Simulation summary

Task: estimate the r2SCAN+rVV10 result for InBi3STe5 [Cm].
Answer: density 6.913 g/cm³, mean distance to the nearest neighbour 2.855 Å, lattice constant a 21.12 Å, lattice constant b 4.361 Å, lattice constant c 7.374 Å and β of the conventional cell 92.79 °

Q: What does r²SCAN give for Be3CdHg3S7 [R3m] ([0001] axis strained by +1%, remaining dimensions unchanged)?
A: The hole mass (harmonic mean over directions) is 0.348 m_e, the energy relative to the unstrained cell is 0.991 meV/atom and the uniaxial stress, positive in tension is 1.642 GPa.

Q: What does r2SCAN+rVV10 give for SnMoSe4 [Cm] (at 8 GPa)?
A: The calculated band gap is 0.00 eV.

Task: estimate the HSE06 result for BaIn [I4/mmm].
Answer: formation energy -0.49 eV per atom

Q: What does PET-OMAD-S (machine-learned potential) give for Cr3WB4 [Pc] ((001)-plane biaxial strain: +1.2%)?
A: The energy relative to the unstrained cell is 4.387 meV/atom and the mean in-plane stress, positive in tension is 6.531 GPa.

Task: estimate the r²SCAN result for KCuH3 [P63/mmc].
Answer: calculated band gap 0.00 eV

Q: What does HSE03 give for Pd3Fe7 [C2/m]?
A: The magnetic moment is 2.27 μB per atom.

Q: What does LDA give for Mg4Au3Ga [R-3m]?
A: The density of states within about 0.2 eV of the Fermi level is 0.288 states/eV per atom.

Task: estimate the MVS result for TaMoMn [Imma].
Answer: magnetic moment 0.72 μB per atom

Task: estimate the HSE06 result for SiGe4C3 [I-42m] (+4.5% biaxial strain in the (100) plane).
Answer: calculated smallest direct gap 0.839 eV, energy relative to the unstrained cell 47.62 meV/atom and mean in-plane stress, positive in tension 11.43 GPa

Task: estimate the r2SCAN-L result for Pd3Cd [Pm-3m].
Answer: density of states within about 0.2 eV of the Fermi level 0.996 states/eV per atom

Q: What does WC give for FeRh2Ga3 [P4/mmm]?
A: The density of states within about 0.2 eV of the Fermi level is 0.428 states/eV per atom.

Q: What does r²SCAN give for La2As4O8BrCl [I4/mmm]?
A: The electron effective mass is 0.24 electron masses.

Task: estimate the PET-OMAD-S (machine-learned potential) result for ordered Hf0.5Zr0.5Al2 [F-43m].
Answer: formation energy -0.49 eV per atom

Task: estimate the PET-OMat-S (machine-learned potential) result for Ni2SnSb [Amm2].
Answer: shear modulus (Hill average) 38.54 GPa, Young's modulus (Hill average) 103.3 GPa, highest zone-centre vibration of the computed cell 212.2 cm⁻¹, Poisson's ratio (Hill average) 0.340, longitudinal speed of sound in a polycrystal 4.236 km/s and transverse speed of sound in a polycrystal 2.088 km/s

Task: estimate the HSE06 result for Hf2RuGe [P21/m].
Answer: density of states within about 0.2 eV of the Fermi level 0.160 states/eV per atom